Computed values

NMe3 adsorbed on fluorinated α-Al2O3(0001), with 15.3 bridging F per nm², coverage 0.73 per nm², intact by HSE06-D3//r2SCAN+rVV10 (remark: not checked against measurements) => adsorption energy, negative when adsorption is favourable -0.45 eV